Calculated properties

r2SCAN+rVV10 run on TiCrIr6 (P-6m2) finished: electronic DOS in a window of about ±0.4 eV centered on the Fermi energy = 0.552 states/eV per atom
HISS run on Sr3In7Ga4 (P-1) finished: electronic DOS in a window of about ±0.4 eV centered on the Fermi energy = 0.283 states/eV per atom